{"compound": "Co at the (11-22)[1-100] symmetric tilt grain boundary of hcp Ru", "system": "1 solute atom per 0.95 nm²", "method": "DFT (r2SCAN)", "remark": "not checked against measurements; the host has moments that may be an artifact", "free-surface segregation energy from a substitutional site in bulk Ru (negative if bound) (solute at its most stable site on either fracture surface) [eV]": -0.69}